With HISS, we obtain for V_O in a-In-Zn-O (In:Zn = 1:2) (156-atom cell, configuration 1) (remark: a learned potential made the glass; not checked against measurements) a percolation barrier for migration, referenced to the deepest site, charge +2 of 1.44 eV.